| Compound | Symmetry | System | Functional | Remark | Result |
|---|---|---|---|---|---|
| Y4N2S3 | R-3m | - | DFT (r2SCAN) | - | mass density 4.36 g/cm3; energy relative to the most stable decomposition products 235 meV atom⁻¹; cohesive energy per atom 5.88 eV/atom; density of states at the Fermi level 0.35 per eV per atom |
| Ba$_2$RuH$_5$ | I4mm, no. 107 | - | DFT (r2SCAN) | - | V/N 16.1 Å³/atom |
| Ag3O4 | P21/c | wavelength: 555, thickness: 200 | DFT (r2SCAN) | - | plasma energy (minimum over polarisation directions) 1.57 eV; ratio of the second-largest to the largest principal plasma energy 0.91; 555 nm reflectivity 39 %; localized surface plasmon resonance quality factor −ε$_1$/ε$_2$ at 555 nm 0.00; lightness L* 69; red–green coordinate a* 2 |
| CsB$_3$O$_5$ | P2$_1$2$_1$2$_1$, no. 19 | temperature: 300 | Boltzmann equation in r2SCAN | - | directionally averaged lattice contribution to the thermal conductivity at 300 K (DFT, r2SCAN) 1.32 W/(m K); minimum principal component of κ$_{ph}$(300 K) from the BTE at the r²SCAN level 0.97 W/(m K); highest-to-lowest directional ratio of lattice thermal conductivity κ$_l$ at 300 K obtained by solving the BTE with r2SCAN force constants 1.85; mean fractional phonon linewidth at T = 300 K from r²SCAN Boltzmann transport calculations 4.0 %; coherence fraction κ$_C$/(κ$_P$ + κ$_C$) at 300 K from r2SCAN BTE calculations 28 % |
| Li$_2$WO$_4$·H$_2$O | P2$_1$, no. 4 | - | DFT (r2SCAN) | - | V/N 12.3 Å³/atom |
| SmCrSe$_3$ | Pnma, no. 62 | element: Cr | r2SCAN+U+V | - | mean Hubbard parameter U from r2SCAN linear-response calculations 6.10 eV; mean linear-response V (metal–ligand, r2SCAN) 0.48 eV |
| SrBe2N2 | I4/mcm | temperature: 300 | DFT (r2SCAN) | - | four-phonon contribution to the total scattering rate of heat-carrying phonons at 300 K (BTE, r2SCAN) 7 %; Λ$_{50}$ at 300 K (phonon BTE, r2SCAN) 14.9 nm |
| Nd2Ti2O5S2 | I4/mmm | - | hybrid DFT (HSE06) | 4f levels left out | theoretical E$_{gap}$ 2.04 eV |